First-principles data

According to DD-PBE0, monoclinic AgIn2Ga3S4Se4 (P2) has a calculated band gap of 1.30 eV.
At the MACE-MPA-0 (machine-learned potential) level, tetragonal Ba3Sc2Cu2O5S2 (I4/mmm) shows a heat of formation of -2.43 eV/atom.
According to MS0, orthorhombic Sr2CdBi2 (Cmc21) (remark: doubtful: the gap is so narrow that the bands may be crossed or inverted) has a calculated band gap of 0.11 eV.
At the r2SCANh level, Ca2PF (Pmmn) shows a calculated direct band gap of 1.991 eV.
At the vdW-DF2 level, SrPbSO6 (P312) shows a lowest zone-center optical phonon frequency (negative if imaginary) of 52.95 1/cm.
According to DFT-PBEsol, orthorhombic CsBa2TaO5 (Immm) has a me* of 0.96 mₑ.
At the DFT-HSE06 level, orthorhombic Cd4HgS4Te (Imm2) (+1% biaxial strain in the (001) plane) shows a cell parameter a of 4.318 angstrom, a lattice parameter b of 4.318 angstrom, a c lattice constant of 29.50 angstrom, a crystallographic density Dx of 5.471 g/cm³, a mean nearest-neighbour (NN) spacing of 2.594 angstrom and a shortest S–neighbor distance in the first coordination shell of 2.566 angstrom.
According to LDA (VWN), cubic Co3PtN (Pm-3m) has a net spin moment of 0.99 μ_B/atom.
According to evGW0@PBEsol, orthorhombic Rb4Li2BiSb (Amm2) (-1.5% uniaxial strain along [001]) has a calculated band gap of 1.21 eV.
According to DFT-r2SCAN, W3VC2Si2 (P3m1) (on the lattice of W3TiC2Si2) has a calculated band gap of 0.00 eV.
According to DFT-r2SCAN, tetragonal MgAg2GeS4 (I-4) has a calculated band gap of 1.72 eV.
At the DFT-r2SCAN level, monoclinic Ga2Al2BiSb3 (C2) shows a crystallographic density Dx of 5.336 g/cm³, a mean nearest-neighbour (NN) spacing of 2.673 angstrom, a cell parameter a of 13.87 angstrom, a lattice parameter b of 6.204 angstrom, a c lattice constant of 6.205 angstrom and an angle β between the conventional lattice vectors a and c of 116.5 °.
According to GW (G0W0@PBE), triclinic MgCdZnS3 (P1) has a calculated direct band gap of 3.292 eV.
At the DFT-r2SCAN level, Sc2Co3Ga (R-3m) (+1% uniaxial strain along [1-100]) shows a lowest zone-center optical phonon frequency (negative if imaginary) of 85.96 1/cm.
According to DFT (LDA), trigonal S (P3221) (+1.5% uniaxial strain along [0001]) (remark: doubtful: it relaxed to a cell whose proportions differ from the given one's by over 8%) has an elastic strain energy of 2.090 meV/atom and a uniaxial stress σ (positive in tension) of 2.102 GPa.
According to r2SCAN+rVV10, trigonal Cs2PbF6 (P-3m1) has a me* of 1.00 mₑ.
At the DFT-PBEsol level, rhombohedral SrMgNH (R3m) shows a me* of 0.49 mₑ.
According to optB88-vdW, cubic TaNiGa (F-43m) (+2% biaxial strain in the (001) plane) (remark: without LO-TO splitting) has a highest phonon wavenumber at q = 0 (without LO–TO splitting) of 254 1/cm.
According to r2SCAN+D3(BJ), wolframite-type ScTaO4 (+2% uniaxial strain along [100], other dimensions held) has a lowest zone-center optical phonon frequency (negative if imaginary) of 113.3 1/cm, a mean electronic dielectric constant ε∞ of 4.663 and a long-wavelength index of refraction (isotropic average) of 2.159.
According to DFT-r2SCAN, Ca2La2Rh (P4/mmm) has a density of states within about 0.2 eV of the Fermi energy of 0.887 states/eV per atom, a direction-averaged ωp of 2.848 eV, an ωp (basal plane) of 2.917 eV, an unscreened plasma frequency along c of 2.705 eV, a directionally averaged resistivity–mean free path product of 23.38 10⁻¹⁶ Ω m² and an ab-plane ρ × λ of 22.73 10⁻¹⁶ Ω m².
According to r2SCAN+rVV10, rhombohedral CdY2PbO6 (R3) has a me* of 0.45 mₑ.
According to PET-OMat-S (machine-learned potential), monoclinic YScZn4 (C2/m) has a bulk modulus B of 66 GPa.
According to DFT-r2SCAN, triclinic Hf3ZrO8 (P1) has a mean electronic dielectric constant ε∞ of 4.620 and a long-wavelength index of refraction (isotropic average) of 2.149.
At the DFT-r2SCAN level, ScZn3InO6 (R3m) (on the lattice of ScZn3GaO6) shows a mean nearest-neighbour (NN) spacing of 1.943 angstrom and a mean bond length between the In site and its 5 nearest neighbours of 2.011 angstrom.